According to rev-vdW-DF2, Hg1 S2 Sn1 in R3m, rhombohedral has a bulk modulus of 34 GPa.
At the MACE-MPA-0 (machine-learned potential) level, C2 Cr1 Ta1 in P4/mmm, tetragonal shows a bulk modulus of 290 GPa.
According to vdW-DF-cx, CuPbO2 in P4mm (remark: doubtful: it relaxed to a cell whose proportions differ from the given one's by over 8%) has a bulk modulus of 126 GPa.
At the r²SCAN level, Au in Fm-3m, cubic shows a bulk modulus of 155 GPa. Experiment gives it a bulk modulus of 167 GPa (fcc, commercial purity).